Calculated properties

a-InZnO (In:Zn = 2:1), O atom (bonded to 3 In; 3.95 Å from the defect) at an O vacancy holding one H (charge -1; as H on metal; the missing O was bonded to 4 In; nearest metals In at 2.0 Å, In at 2.2 Å, In at 2.3 Å, In at 2.6 Å and Zn at 3.5 Å) / LAK on r2SCAN geometries (remark: such values missed their lab check; a learned potential made the glass; it may ionize in a larger cell; metals trap two of the electrons, and in HSE06 such forms are almost never as stable as charge +1) / ¹⁷O C_Q: 3.71 MHz
α-cristobalite SiO2(101) with 4.9 single silanols per nm², C atom (in C5H5FeO3; bonded to H, O and 2 C; one of 2 alike) of the adsorbed product of the step O-Fe(C5H5)* + O3 → O-Fe(C5H5O3)* (earlier: FeCp2 binds at O-H and loses Cp as CpH), coverage 0.61 per nm² / r2SCAN on r2SCAN+rVV10 geometries (remark: the product may have lower forms) / atoms-in-molecules (AIM) charge on C in the ground state: 0.45 e / range of initial-state C 1s core-level shifts among like atoms (max − min): 0.06 eV
bare Al(111), N atom (bonded to 2 C and Zr) of intact adsorbed ZrCp(NMe2)3, coverage 0.91 per nm² / RPBE ΔSCF on r2SCAN+rVV10 geometries (remark: not checked against measurements; partly dissociated, with a bond stretched by over 18%; the hole is probably overscreened in this small cell; a charge-transfer final state, so the main line may lie higher) / core-level N 1s binding-energy shift (relative to N bonded to 2 C and Zr in gaseous ZrCp(NMe2)3, a mean over 3 such atoms, after adding the adsorbate-free surface's work function): -0.48 eV
gas-phase conversion of Hf(CH₃O)₂(OH)₂ to Hf(CH₃O)(OH)₃ via protonolysis by H₂O with release of CH₃OH / PW6B95-D3(BJ)//ωB97X-D3(BJ) (remark: the same calculation in ωB97M-V missed its lab check on activation energies; the saddle lies below the separated products) / enthalpy of activation at 298 K (singlet pathway, from separated reactants): -8.6 kJ mol⁻¹
amorphous mixed oxide of indium, gallium and zinc in the atomic proportions 3:1:2, In atom (with a share of the trapped electrons; neighbours O at 2.12, 2.14, 2.30 and 2.37 Å; nearest metal In at 2.87 Å; 1.69 Å from the defect) at an O vacancy with one H 4.0 Å away (charge -1; as H on metal; the missing O was bonded to 2 In and 2 Zn; the metals nearest to the vacant site are In at 1.3 Å, In at 1.7 Å, In at 2.8 Å, Zn at 3.8 Å and Ga at 3.8 Å) / HSE06 ΔSCF on r2SCAN geometries (remark: not checked against measurements; a learned potential made the glass; metals trap two of the electrons, and in HSE06 such forms are almost never as stable as charge +1; without the cell's charged background, about 0.2 eV higher per unit of positive charge) / In 3d core-level binding energy shift relative to the In average in the defect-free film: -0.38 eV
Al₂O₃ on arsenic-terminated (001) GaAs, As atom (bonded to 1 Al at 2.33 Å and 2 Ga at 2.38 to 2.41 Å; 3.8 Å from the defect's centre; 1.1 Å into the GaAs from the interface) at an As dangling bond (backed by two Ga) (charge -1; 0.5 Å into the GaAs from the interface) in a stack / r2SCAN ΔSCF on HSE06 geometries (remark: atoms' shifts narrowly missed their lab check; one small model of the interface) / As 3d binding energy minus its average over interior sites of the GaAs without the defect: -1.01 eV
HfF₄(100), ligand transfer F* + SiI4 → I* + SiFI3, which hands I to a top Hf atom (originally bonded to 6 F), 1.52 nm^2 surface supercell / r2SCAN+rVV10 / interatomic I-Hf distance in the activated complex (bond made by the reaction): 2.92 Å / interatomic Si-F distance in the activated complex (bond made by the reaction): 1.85 Å / Si-I separation at the saddle point (bond broken in the reaction): 2.88 Å / F-Hf separation at the saddle point (bond broken in the reaction): 2.11 Å / minimum possible magnitude of the TS imaginary frequency: 31 cm-1
alpha-aluminum oxide, N–Mg defect pair (NO–MgAl), charge +3, spin 1/2, about C1 symmetry, nucleus: O with 3 Al at 1.83 to 1.90 Å and 1 Mg at 1.89 Å, 2.68 Å from the atom with the most spin / DFT-HSE06 / isotropic hyperfine interaction with the oxygen-17 nucleus: -2.33 MHz / electron–nuclear dipolar coupling constant T for ¹⁷O (A∥ = A_iso + 2T): -1.99 MHz / ¹⁷O NQCC: -2.29 MHz / EFG asymmetry (V_xx − V_yy)/V_zz: 0.77 / atomic spin population (Voronoi partitioning): 0.009 electrons / l = 1 component of the spin population in the atom's PAW sphere: 0.008 electrons